BeGaAlTe$_4$ in I$\bar{4}$, tetragonal, (101)-oriented surface / r2SCAN (remark: may be polar) / specific surface energy 0.42 J/m2